Calculated properties

vapor-phase abstraction reaction of Nb(CH₃O)₅ with hydrogen atoms producing Nb(CH₃O)₄(HCHO) and H₂ | PBE0-D3(BJ)//ωB97X-D3(BJ) (remark: the same calculation in ωB97M-V missed its lab check on transition metals' reaction enthalpies) | ΔH_rxn at 298 K -45.4 kJ/mol
the gas-phase oxidative addition RhCl(PF3)2 + H2O → RhH(OH)Cl(PF3)2 | PW6B95-D3(BJ)//ωB97X-D3(BJ) (remark: the same calculation in ωB97M-V missed its lab check on transition metals' reaction enthalpies; a species has a lower, rearranged form) | ΔH_rxn at 298 K 30.3 kJ/mol
gas-phase reaction Al(CH3O)I2 → AlI2 + CH3O | ωB97M-V//PBE0-D3(BJ) (remark: not checked against measurements) | enthalpy of reaction at 298 K 453.9 kJ/mol
gas-phase reaction W(NMe2)6 + H2O → W(NMe2)5(OH) + HNMe2 | ωB97M(2)//PBE0-D3(BJ) (remark: not checked against measurements) | enthalpy of reaction at 298 K -12.9 kJ/mol
gas-phase reaction Pt(CH3)3Cp → Pt(cyclo[CCHCHCHCH])(CH3)2 + CH4 | rev-vdW-DF2//PBE0-D3(BJ) (remark: not checked against measurements) | enthalpy of reaction at 298 K 129.8 kJ/mol
homogeneous gas-phase ligand metathesis AlF₃ + SiH₃N(CH₃)₂ → Al(N(CH₃)₂)F₂ + SiH₃F | PBE0-D3(BJ)//ωB97X-D3(BJ) (remark: not checked against measurements) | ΔH_rxn at 298 K 1.4 kJ/mol
gas-phase reaction WOI2 → WI2 + O | rev-vdW-DF2//PBE0-D3(BJ) (remark: not checked against measurements) | enthalpy of reaction at 298 K 794.3 kJ/mol
gas-phase oxidative addition WCp2 + CH4 → WH(CH3)Cp2 | ωB97M-V//ωB97X-D3(BJ) (remark: this method missed its lab check on transition metals' reaction enthalpies; strong spin-orbit coupling is left out) | ΔH_rxn at 298 K -72.7 kJ/mol | Gibbs free energy of reaction at 100 °C and 1 bar -10.2 kJ/mol | Gibbs free energy of reaction at 200 °C and 1 bar 6.0 kJ/mol | Gibbs free energy of reaction at 300 °C and 1 bar 22.0 kJ/mol | Gibbs free energy of reaction at 400 °C and 1 bar 37.7 kJ/mol
gas-phase reaction AlH2(dmap) → AlH(dmap) + H, dmap: 1-dimethylamino-2-propoxide | r2SCAN-D4//PBE0-D3(BJ) (remark: not checked against measurements) | enthalpy of reaction at 298 K 353.8 kJ/mol
gas-phase reaction BiH2(iPr) → BiH3 + propene | CCSD(T)//PBE0-D3(BJ) (remark: not checked against measurements) | enthalpy of reaction at 298 K 89.9 kJ/mol
gas-phase reaction Te(SiMe3)2 + NH3 → Te(SiMe3)(NH2) + SiHMe3 | ωB97M-V//PBE0-D3(BJ) (remark: not checked against measurements) | enthalpy of reaction at 298 K 133.3 kJ/mol | reaction Gibbs free energy at 298 K and 1 bar 125 kJ/mol | reaction Gibbs free energy at 500 K and 1 bar 118 kJ/mol | reaction Gibbs free energy at 700 K and 1 bar 111 kJ/mol
the gas-phase abstraction SiH3N(CH3)2 + H → SiH2N(CH3)2 + H2 | r2SCAN-D4//ωB97X-D3(BJ) | ΔH_rxn at 298 K -76.1 kJ/mol